SbTeCl (C2/m) by rVV10 → average volume per atom 31.7 Å³/atom
MgMoN2 (P63/mmc) by PET-MAD-S 1.6+D3(BJ) (machine-learned potential) → ΔE$_{f}$ -1.17 eV/atom
Zr$_{5}$V (C2/m) by HSE06 → ΔE$_{f}$ 0.16 eV/atom
Hf$_{2}$Ru$_{3}$Sn (P$\bar{3}$m1) by PBEsol → average volume per atom 16.3 Å³/atom
yttrium oxybromide (R$\bar{3}$m), using the YOCl cell parameters by LDA → calculated energy band gap 3.40 eV
SrMg3Si2 (Pn-3m) by PET-OMat-S (machine-learned potential) → average volume per atom 25.9 Å³/atom
Ag$_{4}$Pd$_{2}$GaAl (P$\bar{6}$m2) by PBEsol → stiffness matrix element C33 171.5 GPa, stiffness matrix element C44 25.79 GPa, ν$_{VRH}$ 0.388, longitudinal wave speed c$_{L}$ in a polycrystal 4.176 km/s, transverse elastic wave velocity in the polycrystal 1.787 km/s, Θ$_{D}$ (elastic) 235.1 K
Y$_{2}$SiMoO$_{8}$ (I$\bar{4}$), (001) biaxial strain, ε = -1.2% by r2SCAN → strain energy per atom 3.635 meV per atom, average of the two in-plane principal stresses (tension taken as positive) -4.247 GPa
Ba$_{2}$AsPS$_{6}$ (R3) by rev-vdW-DF2 → average volume per atom 26.6 Å³/atom
LiRhSe2 (P-3m1) by HSE06 → calculated minimum vertical band gap 1.583 eV
CsGeAs (P3m1) by r2SCAN → calculated energy band gap 0.35 eV
A15 V$_{3}$Sn by LDA → frequency of the lowest Γ-point optical mode (negative values denote imaginary frequencies) 90.51 cm⁻¹